DFT results

When the initial uptake of HfCl4 after the inhibitor acetylacetone (enol) (100 Pa; a layer with a one-molecule gap in each cell wherever it stays) on clean Mo(110) compared with amorphous SiO2 with an OH density of 4.1 nm⁻² (precursor pressure of 10 Pa) is calculated with transition-state theory on optB88-vdW//r2SCAN+rVV10 (no better than guessing on published processes) (remark: r2SCAN+rVV10 missed its lab check on sticking probabilities; first steps on ideal surfaces, not a film's selectivity; one patch of a glass that a learned potential made; the limits are for a further step that takes 1 s or no time; the slab has a lower form; this approach missed its lab check on selectivity; uptake on Mo(110) may be too low), the lower limit of the common logarithm of the Mo(110)-to-SiO2 uptake-rate ratio at 150 °C is -1.6, the lower limit of the common logarithm of the Mo(110)-to-SiO2 uptake-rate ratio at 250 °C is -4.6, the lower limit of the common logarithm of the Mo(110)-to-SiO2 uptake-rate ratio at 350 °C is -6.5, the upper limit of log10(R_Mo(110)/R_SiO2) for uptake at 150 °C is 0.0, the upper limit of log10(R_Mo(110)/R_SiO2) for uptake at 250 °C is 0.0 and the upper limit of log10(R_Mo(110)/R_SiO2) for uptake at 350 °C is 0.1.